Computed values

Task: estimate the r2SCAN+rVV10 result for the reaction Mo(C6H6)2 → C12H11Mo* + H* (by C-H scission) at a full inhibitor layer of aniline (bound by aniline → C6H6N* + ½ H2; 2.7 per nm²) on clean W(110) (1.48 nm² surface unit cell) (remark: not checked against measurements; a structure isn't fully relaxed; the inhibitors move aside, over an unknown barrier).
Answer: transition-state energy (relative to the separated reactants) 0.44 eV, shift of the transition-state energy by the inhibitor (inhibited less uninhibited surface, each at its best site) 4.29 eV and reaction energy (from the separated reactants to the adsorbed products) -0.70 eV